DFT results

Formula	System	Functional	Shortest distance from the molecule's O to the surface's Ti [Å]	Height of the precursor's Ru above the undisturbed layer's top heavy atom [Å]	Net Bader charge of the adsorbed molecule [e]
clean (100) surface of TiN	tricarbonyl(1,3-cyclohexadiene)ruthenium adsorbed on a full inhibitor layer of bis(dimethylamino)dimethylsilane (bound by SiMe2(NMe2)2 → SiC4H12N* + C2H6N*; 1.1 per nm²), less one molecule per cell,, 1.78 nm² periodic slab model	r2SCAN+rVV10	2.40	1.2	-0.18